Q: What does N12 give for the (100) surface of Cd3SnSe4 in I-42m (12.5 Å film)?
A: The VBM depth below vacuum is 5.01 eV.

Q: What does r²SCAN give for the (010) surface of Na2HgF4 in C2/m (slab thickness = 8.5 Å)?
A: The VBM depth below vacuum is 6.39 eV.

Q: What does r²SCAN+rVV10 give for a two-dimensional structure of CaSb2F12 in P-1 (1L)?
A: The VBM depth below vacuum is 11.31 eV.

Task: estimate the HSE03 result for the (110) surface of wolframite-type scandium tantalate (slab thickness = 7.3 Å).
Answer: VBM depth below vacuum 7.58 eV

Task: estimate the r²SCAN result for the (110) surface of ordered AlP0.5As0.5 in I-42d (slab thickness = 9.8 Å).
Answer: VBM depth below vacuum 5.78 eV

Q: What does HISS give for the (11-20) surface of strontium metatantalate (SrTa2O6) in P-31m (slab thickness = 7.9 Å)?
A: The VBM depth below vacuum is 9.26 eV.

Task: estimate the vdW-DF3-opt1 result for the (110) surface of La3NPSb in P2_1/m (slab thickness = 11.5 Å).
Answer: VBM depth below vacuum 3.68 eV

Task: estimate the HISS result for the (010) surface of copper germanium selenide (Cu2GeSe3) in Cmc2_1 (slab thickness = 10.1 Å).
Answer: VBM depth below vacuum 5.85 eV

Task: estimate the HSEsol result for the (11-20) surface of silver aluminum selenide (AgAlSe2) in P3m1 (slab thickness = 3.7 Å).
Answer: VBM depth below vacuum 6.52 eV

Q: What does r²SCAN give for the (100) surface of Zn2AlNO2 in Cmc2_1 (slab thickness = 9.5 Å)?
A: The VBM depth below vacuum is 5.78 eV.

Q: What does HSE12+SOC give for the (001) surface of ordered CaSe0.8Te0.2 in I4/m (slab thickness = 6.0 Å)?
A: The VBM depth below vacuum is 5.48 eV.

Task: estimate the HSE result for the (001) surface of calcium nitride hydride (Ca2NH) in Fd-3m (slab thickness = 12.5 Å).
Answer: VBM depth below vacuum 3.52 eV

Q: What does r²SCAN+D3(BJ)-ATM give for the (100) surface of SrTcO3 in C2/m (12.2 Å film)?
A: The VBM depth below vacuum is 3.61 eV.

Q: What does N12-SX give for the (100) surface of Ba2InO3Br in P4/nmm (slab thickness = 6.4 Å)?
A: The VBM depth below vacuum is 5.03 eV.

Q: What does HSEsol give for the (001) surface of MnBiSe2Br in Pnma (slab thickness = 12.7 Å) (remark: not the ground state)?
A: The VBM depth below vacuum is 5.12 eV.

Task: estimate the r²SCAN+rVV10 result for the (110) surface of Cs2ScAgF6 in Fm-3m (slab thickness = 12.6 Å).
Answer: VBM depth below vacuum 6.24 eV